Simulation summary

a-In-W-O (In:W = 14:1) containing an H_i defect, model 4 (156 atoms/cell) / HISS + transition-state theory with r2SCAN prefactors (remark: a learned potential made the glass; the activation energy is too high, to judge by measurements on In-Ga-Zn oxides) / diffusion activation energy of the defect (charge state +1, 100–400 °C) 1.06 eV / log10 D_0 (cm²/s), q = +1, 100–400 °C -2.4
θ-aluminum(III) oxide, Si–Si complex (SiAl–SiAl), charge +1, spin 1/2, on the Al site with 4 O at a mean 1.77 Å and the Al site with 4 O at a mean 1.77 Å, about Cs symmetry, nucleus: O with 1 Si at 1.67 Å and 2 Al at 1.92 Å, 1.67 Å from the atom with the most spin, mean of 2 alike / HSE (remark: this charge is never the stable one) / smallest-magnitude principal value of the ¹⁷O hyperfine tensor -62.9 MHz / principal component of A(¹⁷O) with the second-largest magnitude -63.4 MHz / principal component of A(¹⁷O) with the largest absolute value -84.9 MHz / core contribution to the ¹⁷O Fermi contact term 4.42 MHz
Si2Cl6 adsorbed on bare Ti(0001), coverage 0.84 per nm², intact / r2SCAN+rVV10 (remark: the slab's magnetism is unchecked; the slab's magnetism is probably much exaggerated; at best metastable, as a reacted form is lower in r2SCAN+rVV10) / shortest interfacial Cl-Ti bond, adsorbate Cl to substrate Ti 2.90 Å / largest adsorption-induced change in Si-Cl bond length 0.023 Å / largest Si-Si bond length change, adsorbed minus free molecule 0.001 Å
titanium disilicide (TiSi₂) (space group P6₂22), C40 phase, pure shear stress on the (0001) plane in the [011̄0] direction / r²SCAN / deformation energy (1.4% strain in shear) 0.9 meV atom⁻¹ / deformation energy (3.5% strain in shear) 5.4 meV atom⁻¹ / deformation energy (7% strain in shear) 21.2 meV atom⁻¹ / deformation energy (10.5% strain in shear) 46.5 meV atom⁻¹ / deformation energy (14% strain in shear) 79.2 meV atom⁻¹ / deformation energy (17.5% strain in shear) 116.5 meV atom⁻¹
cubic yttrium sesquioxide (space group Ia3̄), Hf–H complex (Hf_Y–Hᵢ), charge 0, C1 symmetry, local vibrational mode: the highest of 3 / r²SCAN / harmonic vibrational wavenumber 1169 cm⁻¹ / harmonic vibrational frequency of the deuterated defect (H → D) 837 cm⁻¹
Q³ α-cristobalite SiO₂(101) surface (4.9 SiOH nm⁻²), gain peak (mostly the C-H stretch of CH bonded to two C and Ir) in the infrared difference spectrum (after less before, reacting groups only, field normal to the surface, 20 cm-1 line width) of the step O-H* + Ir(EtCp)(cod) → O-Ir(cod)* + EtCpH (cod = 1,5-cyclooctadiene), cell area 1.6 nm² / r2SCAN+rVV10 (remark: not checked against measurements; the product may have lower forms) / IR intensity increase ΔI per cell, as one line of the same peak height 16 km/mol
short-circuited Mo(110)/wurtzite Al₀.₆₇Sc₀.₃₃N(0001)/Mo(110) capacitor, 8 cation planes thick, ordered alloy with zigzag chains of the rarer cation, bcc Mo strained to fit the film, abrupt single-domain model, with Al in place of all the outermost cations at its top interface, at the bottom electrode / r2SCAN+rVV10 (remark: this method missed its lab check; includes any change in the interface's bonding) / switching-induced shift of the electron injection barrier (P away from minus toward the electrode) -0.52 eV / effective screening length of the metal–ferroelectric interface -0.021 Å
Ti diffusing along the Σ7 (321) grain boundary with symmetric tilt about [1̄11] in face-centred cubic Rh / r²SCAN (remark: this method missed its lab check) / E_m of the Ti–vacancy complex on Rh sites, ∥ [1̄11] 0.94 eV / E_m of the Ti–vacancy complex on Rh sites, ∥ [14̄5] 1.02 eV / migration energy of the Ti interstitial or interstitialcy along [1̄11] 1.37 eV / migration energy of the Ti interstitial or interstitialcy along [14̄5] 1.37 eV
an extra Rh atom in amorphous Hf2Si2O5N2, Fermi level at mid-gap / DD-PBE0 on r2SCAN geometries (remark: not checked against measurements; a learned potential made the glass) / equilibrium charge state 1 e
single Re atom on freestanding pristine monolayer 1T-PtS₂ / RPBE on r2SCAN+rVV10 geometries (remark: not checked against measurements; assumes that the spin changes freely; at its deepest site the atom has taken the place of one Pt, which it pushed off) / through-sheet diffusion barrier from the deepest site 1.73 eV
clean 4H-SiC (112̄0), C atom (bonded to 3 H and C; one of 2 alike) of intact adsorbed acetylacetone (enol), adsorption density 0.93 nm⁻² / r2SCAN on r2SCAN+rVV10 geometries (remark: at best metastable, as a reacted form is lower) / Bader effective charge of carbon in the ground state 0.01 e / Bader charge of C with the core hole (hole charge included) -1.11 e / core-hole-induced increase in the adsorbate's Bader electron count (overestimates CT) 0.33 / peak-to-peak variation of the initial-state carbon 1s shift among like atoms 0.17 eV
Si₂H₆(a) → SiH₃SiH₂(a) + H(a) on the Ru(101̄5) surface with a preadsorbed oxygen density of 8.9 atoms/nm², surface cell area 1.35 nm² / harmonic transition-state theory on optB88-vdW//rev-vdW-DF2 (remark: the same calculation in rev-vdW-DF2 missed its lab check on clean surfaces' barriers; it may split as it lands; the search may have missed a lower arrangement of the layer; the barrier may be too low, as DFT didn't follow the whole path) / log₁₀ of the forward rate constant k_f (s⁻¹) at 200 °C 12.9 / log₁₀ of the forward rate constant k_f (s⁻¹) at 300 °C 13.0 / log₁₀ of the forward rate constant k_f (s⁻¹) at 400 °C 13.0
cadmium monosulfide (CdS) (space group P6₃mc), hexagonal wurtzite, tensile loading parallel to [21̄1̄0], cell otherwise free to deform / HSE06 on r2SCAN geometries (remark: on a coarse k-mesh that may miss the band edges) / E_g at the highest stress reached with r2SCAN 1.88 eV
gas-phase oxidative addition RhCp(CO) + HBr → RhHCpBr(CO) / ωB97X-D3(BJ) / Rh Hirshfeld charge (product) 0.31 e
gaseous AlH(NMe3), name: hydrido(trimethylamine)aluminium / binary-encounter-Bethe (BEB) theory on G0W0 levels//ωB97X-D3(BJ) (remark: not checked against measurements) / position of the maximum in the electron ionisation cross-section 62 eV
monoclinic hafnium(IV) oxide, F–Lu complex (FO–LuHf), charge -1, spin 1/2, on the O site with 3 Hf at a mean 2.08 Å, about C1 symmetry, nucleus: F with 2 Hf at 2.16 to 2.22 Å, 1 Lu at 2.23 Å and 1 O at 2.48 Å, part of the defect, 2.16 Å from the atom with the most spin / r2SCAN on HSE06 geometries (remark: in a test radical the isotropic part was over 25% off the all-electron value) / a_iso(¹⁹F) 17.4 MHz / ¹⁹F axial hyperfine parameter (A∥ − a_iso)/2 6.19 MHz